Within r2SCAN on r2SCAN+rVV10 geometries, an N atom (in ClH7HfN3Si; bonded to H, Si and Hf) of the adsorbed product of the step Hf-N-H* + SiH2Cl2 → Hf-N-SiH2Cl* + HCl (earlier: HfCl4 binds at N-H and loses Cl as HCl, then NH3 replaces the grafted group's Cl with NH2, releasing HCl (three times)) on β-Si3N4(0001) with 6.0 NH2 and 6.0 NH per nm² (coverage 0.67 per nm²) (remark: the product may have lower forms) is found to have a ground-state partial charge on N from Bader analysis of -1.75 e, a Bader charge of N with the core hole (hole charge included) of -1.45 e and a core-hole-induced increase in the adsorbate's Bader electron count (overestimates CT) of 0.20.